Computed values

- ZrS2 in I41/amd: DFT (LDA) total-energy difference E − E_P42/nmc -65.30 meV atom⁻¹
- ferroelectric orthorhombic HfO2: DFT-PBEsol total-energy difference E − E_P42/nmc -25.02 meV atom⁻¹
- cubic TiO2 in No. 225: DFT (LDA) total-energy difference E − E_P42/nmc 115.9 meV atom⁻¹